Computed values

baddeleyite-type hafnium oxide, Al at the Hf position next to H at an interstitial site (Al_{Hf}–Hᵢ), charge -2, C1 symmetry, local vibrational mode: the 3rd highest of 3 | r2SCAN | share of the mode's kinetic energy (on the defect's H): 0.79 | share of the mode's kinetic energy (on an O 2.12 Å from the defect's H): 0.06 | share of the mode's kinetic energy (on an O 2.33 Å from the defect's H): 0.06